DFT results

r2SCAN meta-GGA gives monoclinic CoNi2Cu5 (C2/m) an E_f of 0.1 eV per atom.
MACE-MPA-0 (machine-learned potential) predicts that trigonal Ni2PdIn2 (P3m1) has an E_f of -0.2 eV per atom.
r2SCAN meta-GGA predicts that Hf2LiNi3Al2 (P3m1) has an E_f of -0.5 eV per atom.
PET-OMAD-S (machine-learned potential) gives rhombohedral Cs2K2CdAsP (R-3m) (0% unlike-species pairs, R-3m ordering) an E_f of -0.4 eV per atom.
PET-OMat-S (machine-learned potential) gives tetragonal UCu2Sn2 (P4/nmm) an E_f of 0.0 eV per atom.
r2SCAN meta-GGA predicts that tetragonal Os4Pt5 (I4/mmm) has an E_f of 0.1 eV per atom.
HSE06 hybrid DFT gives tetragonal Mg5Zr4 (I4/mmm) an E_f of 0.0 eV per atom.
AM05 gives monoclinic Mg3LuAl2N3O3 (C2/m) (remark: doubtful: it includes the strain energy of another functional's geometry) an E_f of -2.0 eV per atom.
SevenNet-0 (machine-learned potential) predicts that tetragonal Pb2CdS3 (I4/mmm) has an E_f of -0.5 eV per atom.
RPA@r²SCAN gives tetragonal Nb3Cr (P4/mmm) an E_f of 0.0 eV per atom.
DFT (PBEsol) gives Ga5As2Bi3 (I-4m2) an E_f of 0.0 eV per atom.
MACE-MPA-0+D3(BJ) (machine-learned potential) predicts that orthorhombic Na3ReO4 (Imm2) has an E_f of -1.7 eV per atom.
SCAN gives InGaNAs (Pmm2) (remark: doubtful: it includes the strain energy of another functional's geometry) an E_f of 0.0 eV per atom.
DFT (PBEsol) gives orthorhombic WTiSe4 (Cmmm) an E_f of -0.5 eV per atom.
r2SCAN meta-GGA predicts that FeCoPt5 (R3m) has an E_f of -0.2 eV per atom.
r2SCAN meta-GGA gives rhombohedral NaCrTe2 (R-3m) an E_f of -0.6 eV per atom.
DFT (PBEsol) predicts that tetragonal Ti2FeCu9 (P4/mmm) has an E_f of 0.2 eV per atom.
DFT (PBEsol) predicts that Ru3Ni5 (Cmmm) has an E_f of 0.1 eV per atom.
DFT-LDA gives hexagonal Y2H2BrI3 (P-6m2) (15% unlike-species pairs, P3m1 ordering) (remark: doubtful: it includes the strain energy of another functional's geometry) an E_f of -1.6 eV per atom.
HSE06 hybrid DFT gives rhombohedral YPd2Zn (R-3m) (remark: doubtful: it includes the strain energy of another functional's geometry) an E_f of -0.9 eV per atom.
DFT (PBEsol) predicts that orthorhombic Co2Cu4AgNi (Pmm2) has an E_f of 0.2 eV per atom.
AM05 predicts that tetragonal Mn4FePtCo4 (P4mm) (remark: doubtful: it includes the strain energy of another functional's geometry) has an E_f of 0.1 eV per atom.
PET-OMat-S (machine-learned potential) gives rhombohedral Al6BSb7 (R3m) an E_f of 0.0 eV per atom.
DFT-LDA predicts that tetragonal Hf4MoGa (P4/mcc) (remark: doubtful: it includes the strain energy of another functional's geometry) has an E_f of -0.1 eV per atom.